4H-Ag (P63/mmc), neutral Ag interstitial, 36-atom cell, from the pure elements by DFT (PBEsol) (remark: doubtful) -> formation energy 3.94 eV
Ga$_3$As$_2$P (I$\bar{4}$m2), (100) surface plane, 4.0 Å thick by DFT (PBE) -> electron affinity 3.72 eV
FeNbSe$_4$ (Cm), 2D sheet, N = 3 layers by DFT-LDA (remark: doubtful) -> work function 5.00 eV
YVS$_6$ (Pm), 2D sheet, 1-layer by DFT-LDA (remark: doubtful) -> work function 6.03 eV